## GeCrTe3 [R-3], neutral Cr vacancy, 30-atom cell, from the pure elements
PET-OMat-S (machine-learned potential) results
remark: doubtful: it includes the strain energy of another functional's geometry
formation energy: 1.92 eV

## TiCoNi2Si2 [Pmc21]
DFT (LDA) results
remark: without LO-TO splitting
highest zone-center phonon frequency: 486 cm⁻¹